DFT results

crystal  space group  theory  remark  excess enthalpy over a mechanical mixture of Cmc21 FrHO and Cmc21 CsHO [meV/atom]
Cs1 Fr1 H2 O2  No. 8  LDA  doubtful: it includes the strain energy of another functional's geometry  1.106